Calculated properties

| Formula | Symmetry | System | Method | Remark | Result |
|---|---|---|---|---|---|
| elemental rhodium | Fm-3m, #225 | unsupported (111) film with a thickness of 1.1 nm, made, 5 ML thick | DFT-r2SCAN | magnetic here, unlike the bulk, perhaps spuriously; functionals differ widely on its moments | density of states at the Fermi level 1.37 states/(eV atom) |
| dissociative electron capture by gaseous Si2HCl5 to form the SiCl3⁻ anion and neutral SiHCl2 | - | parent molecule: pentachlorodisilane | r2SCAN-D4//ωB97X-D3(BJ) | not checked against measurements | thermochemical threshold energy at 0 K 0.29 eV |